First-principles data

Within optB88-vdW, InSbSeTe2 (space group C2/m) (remark: doubtful: it includes the strain energy of another functional's geometry) is found to have a formation energy of -0.26 eV per atom.

Within PET-OMat-S (machine-learned potential), Mo4Cu (space group I4/m) is found to have a formation energy of 0.22 eV per atom.

Within GGA-PBEsol, AsCsSr (space group P4/nmm) is found to have a formation energy of -0.82 eV per atom.

AuHf2Mo (space group Fm-3m) was studied in GGA-PBEsol, where its formation energy equals -0.29 eV per atom.

CuLa2PtZn4 (space group Amm2) was studied in vdW-DF-cx (remark: doubtful: it includes the strain energy of another functional's geometry), where its formation energy equals -0.49 eV per atom.

Within HSE06 hybrid DFT, BaYAuTe3 (space group Cmcm) is found to have a formation energy of -1.46 eV per atom.

HSeTl (space group P-1) was studied in RPA@r²SCAN, where its formation energy equals -0.10 eV per atom.

Bi2Zr3 (space group R-3m) was studied in PET-OMat-S (machine-learned potential), where its formation energy equals -0.26 eV per atom.

Cd4S2Se3Zn (space group R3m) was studied in DFT-LDA, where its formation energy equals -0.59 eV per atom.

WSi (space group P213) was studied in HSE06 hybrid DFT, where its formation energy equals -0.19 eV per atom.

LaBrI2 (space group P21/m) was studied in SCAN+rVV10, where its formation energy equals -2.17 eV per atom.

Within HSE06 hybrid DFT, C2InNb4S (space group P-6m2) (remark: doubtful: it includes the strain energy of another functional's geometry) is found to have a formation energy of -0.78 eV per atom.

Within GGA-PBEsol, AgHg2InTe4 (space group I-42m) is found to have a formation energy of -0.18 eV per atom.

O6RuSr2Ti (space group Fm-3m) was studied in SCAN (remark: doubtful: it includes the strain energy of another functional's geometry), where its formation energy equals -2.85 eV per atom.

ZnHfN2 (space group R-3m) was studied in r2SCAN meta-GGA, where its formation energy equals -1.15 eV per atom.

CaZn3O4 (space group R3m) was studied in GGA-PBEsol, where its formation energy equals -1.74 eV per atom.

CuNi (space group Pm-3m) was studied in r2SCAN meta-GGA, where its formation energy equals 0.12 eV per atom.

Hg2STe3Zn2 (space group Pm) was studied in GGA-PBEsol, where its formation energy equals -0.26 eV per atom.

Within GAM, Cu4FeIn (space group F-43m) (remark: not the ground state) is found to have a formation energy of 0.12 eV per atom.

Al6NbNi4Ta (space group I4/mmm) was studied in r²SCAN+rVV10, where its formation energy equals -0.57 eV per atom.

Mg4S3Se3Zn2 (space group P3m1) was studied in GGA-PBEsol, where its formation energy equals -1.11 eV per atom.

Al2As6Ga3In (space group Pmm2) was studied in GGA-PBEsol, where its formation energy equals -0.32 eV per atom.

Within GGA-PBEsol, Cl6CoCs2 (space group Fm-3m) is found to have a formation energy of -1.28 eV per atom.

AgGa5Sc3 (space group P-62m) was studied in PET-OMat-S (machine-learned potential), where its formation energy equals -0.53 eV per atom.

Mo2S3Se3Ti (space group R3) was studied in GGA-PBEsol (remark: doubtful: it includes the strain energy of another functional's geometry), where its formation energy equals -0.83 eV per atom.

Cd2Cu5O7 (space group R3m) was studied in SCAN+rVV10 (remark: doubtful: it includes the strain energy of another functional's geometry), where its formation energy equals -0.71 eV per atom.

BiInO2 (space group C2/m) was studied in MACE-MPA-0 (machine-learned potential), where its formation energy equals -1.35 eV per atom.

Within r²SCAN-L, LaAuZn2Sn (space group Imm2) (remark: doubtful: it includes the strain energy of another functional's geometry) is found to have a formation energy of -0.53 eV per atom.

NbAgCoNi3 (space group R3m) was studied in DFT-LDA, where its formation energy equals -0.16 eV per atom.

Within optB88-vdW, Be2Li3NaTe4 (space group Cm) (remark: doubtful: it includes the strain energy of another functional's geometry) is found to have a formation energy of -0.73 eV per atom.

CsH2I4Na (space group I422) was studied in GGA-PBEsol, where its formation energy equals -0.83 eV per atom.

BaRaCaTeO6 (space group F-43m) was studied in GGA-PBEsol, where its formation energy equals -2.49 eV per atom.